{"compound": "YRh2Si2 (yttrium rhodium silicide)", "space_group": "I4/mmm, #139", "system": "(1 0 0) surface plane, 6.0 Å thick film", "method": "r2SCAN meta-GGA", "surface energy [J/m^2]": 2.1}
{"compound": "Mo-Ru compound MoRu", "space_group": "P-6m2, #187", "system": "(11-20) surface plane, 6.8 Å thick film", "method": "DFT (PBEsol)", "surface energy [J/m^2]": 3.0}